Calculated properties

protolysis reaction AlCl3(g) + CH3C(O)OH(g) → Al(CH3C(O)O)Cl2(g) + HCl(g) by PW6B95-D3(BJ)//ωB97X-D3(BJ) (remark: the same calculation in ωB97M-V missed its lab check on activation energies) => activation enthalpy ΔH‡ at 298 K for the singlet pathway from isolated reactants -37.0 kJ/mol
Zr(NH2)Cl3 + NH3 → Zr(NH2)2Cl2 + HCl (gas-phase protonolysis) by ωB97M-V//ωB97X-D3(BJ) (remark: this method missed its lab check on activation energies; the saddle lies below the separated products; a lower saddle may exist) => activation enthalpy ΔH‡ at 298 K for the singlet pathway from isolated reactants 75.7 kJ/mol
the gas-phase protolysis Sc(N(CH3)2)3 + N2H4 → Sc(N(CH3)2)2(NH2NH) + HN(CH3)2 by ωB97M-V//ωB97X-D3(BJ) (remark: this method missed its lab check on activation energies; the saddle lies below the separated products) => activation enthalpy ΔH‡ at 298 K for the singlet pathway from isolated reactants -75.2 kJ/mol
the gas-phase protolysis WH2(O)Cl2 + H2 → WH3(O)Cl + HCl by PBE0-D3(BJ)//ωB97X-D3(BJ) (ωB97X-V for some structures) (remark: the same calculation in ωB97M-V missed its lab check on activation energies) => activation enthalpy ΔH‡ at 298 K for the singlet pathway from isolated reactants 95.5 kJ/mol
protolytic ligand exchange Ir(acac)(CO)2 + PH3 → Ir(PH2)(CO)2 + Hacac in the gas phase, Hacac: acetylacetone (enol), acac: acetylacetonate by r²SCAN-D4//ωB97X-D3(BJ) (remark: the same calculation in ωB97M-V missed its lab check on activation energies; the saddle lies below the separated products) => activation enthalpy ΔH‡ at 298 K for the singlet pathway from isolated reactants 49.5 kJ/mol
SiHF(CH3)2 + HF → SiHF2CH3 + CH4 (gas-phase protonolysis) by PW6B95-D3(BJ)//ωB97X-D3(BJ) (remark: the same calculation in ωB97M-V missed its lab check on activation energies) => activation enthalpy ΔH‡ at 298 K for the singlet pathway from isolated reactants 117.6 kJ/mol
WBr5 + H2O2 → W(OOH)Br4 + HBr (gas-phase protonolysis) by r²SCAN-D4//ωB97X-D3(BJ) (remark: the same calculation in ωB97M-V missed its lab check on activation energies; strong spin-orbit coupling is left out) => ΔH‡(298 K) relative to separated reactants on the doublet surface -4.1 kJ/mol
reaction of ScBr3 with Si2Cl6 to form Sc(SiCl3)Br2 and SiBrCl3 in the gas phase by ωB97M-V//ωB97X-D3(BJ) (remark: not checked against measurements) => activation enthalpy ΔH‡ at 298 K for the singlet pathway from isolated reactants 68.1 kJ/mol
the gas-phase oxidative addition Ir(CH2CHCH2)(CO)3 + N2H4 → Ir(CH2CHCH2)(NH2)2(CO)3 by PW6B95-D3(BJ)//ωB97X-D3(BJ) (remark: the same calculation in ωB97M-V missed its lab check on activation energies) => activation enthalpy ΔH‡ at 298 K for the singlet pathway from isolated reactants 234.9 kJ/mol
TaClF4 + HCl → TaCl2F3 + HF (gas-phase protonolysis) by ωB97M-V//ωB97X-D3(BJ) (remark: this method missed its lab check on activation energies; the saddle lies below the separated products) => activation enthalpy ΔH‡ at 298 K for the singlet pathway from isolated reactants 17.7 kJ/mol
the gas-phase abstraction MoO2(acac)2 + CH3 → MoO2(CH3C(O)CHC(CH2)O)(acac) + CH4, acac: acetylacetonate by PW6B95-D3(BJ)//ωB97X-D3(BJ) (remark: the same calculation in ωB97M-V missed its lab check on activation energies) => ΔH‡(298 K) relative to separated reactants on the doublet surface 22.9 kJ/mol
reaction AlH(CH3)2 + (CH3)3CNH2 → AlH((CH3)3CNH)(CH3) + CH4 in the gas phase by r²SCAN-D4//ωB97X-D3(BJ) (remark: the same calculation in ωB97M-V missed its lab check on activation energies) => activation enthalpy ΔH‡ at 298 K for the singlet pathway from isolated reactants -8.1 kJ/mol
gas-phase oxidative addition NbHCp2 + H2O → NbH2Cp2(OH) by PBE0-D3(BJ)//ωB97X-D3(BJ) (remark: the same calculation in ωB97M-V missed its lab check on activation energies) => activation enthalpy ΔH‡ at 298 K for the singlet pathway from isolated reactants 25.8 kJ/mol
Nb(NH2)Cl4 + NH3 → Nb(NH2)2Cl3 + HCl (gas-phase protonolysis) by CCSD(T)//ωB97X-D3(BJ) (remark: the same calculation in ωB97M-V missed its lab check on activation energies; a lower saddle may exist; its basis overbinds saddles with such heavy atoms, so the barrier is probably too low) => activation enthalpy ΔH‡ at 298 K for the singlet pathway from isolated reactants 49.1 kJ/mol
gas-phase ligand exchange SiH2(CH3)[N(CH3)2] + SiH4 ⟶ SiH3N(CH3)2 + SiH3CH3 by ωB97M-V//ωB97X-D3(BJ) (remark: not checked against measurements) => activation enthalpy ΔH‡ at 298 K for the singlet pathway from isolated reactants 258.9 kJ/mol
gas-phase abstraction Ti(CH3CH(CH3)O)4 + CH3 → Ti(CH3CH(CH2)O)(CH3CH(CH3)O)3 + CH4 by r²SCAN-D4//ωB97X-D3(BJ) (remark: the same calculation in ωB97M-V missed its lab check on activation energies) => ΔH‡(298 K) relative to separated reactants on the doublet surface 37.0 kJ/mol
the gas-phase ligand exchange SiH2(CH3)2 + AlH3 → SiH3CH3 + AlH2(CH3) by CCSD(T)//ωB97X-D3(BJ) (remark: not checked against measurements) => activation enthalpy ΔH‡ at 298 K for the singlet pathway from isolated reactants 86.0 kJ/mol
Ga(C2H5)2(OH) + H2O → Ga(C2H5)(OH)2 + C2H6 (gas-phase protonolysis) by r²SCAN-D4//ωB97X-D3(BJ) (remark: the same calculation in ωB97M-V missed its lab check on activation energies) => activation enthalpy ΔH‡ at 298 K for the singlet pathway from isolated reactants 32.5 kJ/mol
the gas-phase oxidative addition Ir(hfac)(CO) + CH3OH → IrH(CH3O)(hfac)(CO), hfac: hexafluoroacetylacetonate by PW6B95-D3(BJ)//ωB97X-D3(BJ) (remark: the same calculation in ωB97M-V missed its lab check on activation energies) => activation enthalpy ΔH‡ at 298 K for the singlet pathway from isolated reactants -48.6 kJ/mol
MoO2BrF + HF → MoO2F2 + HBr (gas-phase protonolysis) by r²SCAN-D4//ωB97X-D3(BJ) (remark: the same calculation in ωB97M-V missed its lab check on activation energies) => activation enthalpy ΔH‡ at 298 K for the singlet pathway from isolated reactants 25.9 kJ/mol
gas-phase oxidative addition Ru(chd)(CO)2 + HF → RuH(chd)F(CO)2, chd: 1,3-cyclohexadiene by PW6B95-D3(BJ)//ωB97X-D3(BJ) (remark: the same calculation in ωB97M-V missed its lab check on activation energies) => activation enthalpy ΔH‡ at 298 K for the singlet pathway from isolated reactants 88.9 kJ/mol
the gas-phase oxidative addition Cu(hfac) + SiH2Cl2 → Cu(SiH2Cl)(hfac)Cl, hfac: hexafluoroacetylacetonate by ωB97M-V//ωB97X-D3(BJ) (remark: this method missed its lab check on activation energies) => Δ‡H at 298 K (triplet PES, referenced to separated reactants) 195.2 kJ/mol
gas-phase silylation WH2Cp2 + Si2Cl6 → WH(SiCl3)Cp2 + SiHCl3 by ωB97M-V//ωB97X-D3(BJ) (remark: not checked against measurements; part of the path wasn't followed, so the barrier may be higher) => activation enthalpy ΔH‡ at 298 K for the singlet pathway from isolated reactants 73.1 kJ/mol
gas-phase ligand exchange between RuH2(O)F2 and SiH4 to form RuH3(O)F and SiH3F by PW6B95-D3(BJ)//ωB97X-D3(BJ) (remark: not checked against measurements; a species has a lower, rearranged form) => activation enthalpy ΔH‡ at 298 K for the singlet pathway from isolated reactants 20.4 kJ/mol
the gas-phase oxidative addition Ir(Me-amd)(CO)2 + CH3OH → IrH(Me-amd)(CH3O)(CO)2, Me-amd: N,N'-dimethylacetamidinate by PW6B95-D3(BJ)//ωB97X-D3(BJ) (remark: the same calculation in ωB97M-V missed its lab check on activation energies) => activation enthalpy ΔH‡ at 298 K for the singlet pathway from isolated reactants 158.3 kJ/mol
Ta(CH3)3Cl2 + HI → Ta(CH3)2Cl2I + CH4 (gas-phase protonolysis) by r²SCAN-D4//ωB97X-D3(BJ) (remark: the same calculation in ωB97M-V missed its lab check on activation energies) => activation enthalpy ΔH‡ at 298 K for the singlet pathway from isolated reactants 19.6 kJ/mol
the gas-phase ligand exchange Rh(hfac)(CO)2 + SiH2Cl2 → RhH(CO)2 + SiHCl2OC(CF3)(CHC(CF3)(O)), hfac: hexafluoroacetylacetonate by r²SCAN-D4//ωB97X-D3(BJ) (remark: not checked against measurements; the saddle lies below the separated products) => activation enthalpy ΔH‡ at 298 K for the singlet pathway from isolated reactants 80.9 kJ/mol
AlH(CH3)I + HI → AlHI2 + CH4 (gas-phase protonolysis) by PBE0-D3(BJ)//ωB97X-D3(BJ) (remark: the same calculation in ωB97M-V missed its lab check on activation energies) => activation enthalpy ΔH‡ at 298 K for the singlet pathway from isolated reactants -2.2 kJ/mol
the gas-phase protolysis Ti(OH)Cl3 + H2O → Ti(OH)2Cl2 + HCl by PBE0-D3(BJ)//ωB97X-D3(BJ) (remark: the same calculation in ωB97M-V missed its lab check on activation energies) => activation enthalpy ΔH‡ at 298 K for the singlet pathway from isolated reactants 28.8 kJ/mol
WOF4 + HF → W(OH)F5 (addition, gas phase) by CCSD(T)//ωB97X-D3(BJ) (ωB97X-V for some structures) (remark: not checked against measurements; its basis overbinds saddles with such heavy atoms, so the barrier is probably too low) => activation enthalpy ΔH‡ at 298 K for the singlet pathway from isolated reactants 74.2 kJ/mol
the gas-phase protolysis VCl4 + H2O2 → V(OOH)Cl3 + HCl by r²SCAN-D4//ωB97X-D3(BJ) (remark: the same calculation in ωB97M-V missed its lab check on activation energies) => ΔH‡(298 K) relative to separated reactants on the doublet surface -2.7 kJ/mol
BBr3 + H2O2 → BBr2OOH + HBr (gas-phase protonolysis) by PBE0-D3(BJ)//ωB97X-D3(BJ) (remark: the same calculation in ωB97M-V missed its lab check on activation energies) => activation enthalpy ΔH‡ at 298 K for the singlet pathway from isolated reactants 28.5 kJ/mol